Computed values

ωB97M(2)//PBE0-D3(BJ) gives the gas-phase reaction Ge(iPr)4 → Ge(iPr)3 + iPr a bond dissociation enthalpy at 298 K of 306.4 kJ/mol. r²SCAN+rVV10 gives S-covered Ni(111) at a coverage of 9.6 S atoms/nm², starting from the clean surface (in-plane supercell area: 0.62 nm2) (remark: a rebuilt layer, which a real surface needn't reach; from a provisional projection; its electronic state is in doubt) a mean S-Ni ICOHP (added S bonded to 4 Ni) of -2.38 eV and a mean S-Ni bond order ICOBI (added S bonded to 4 Ni) of 0.37.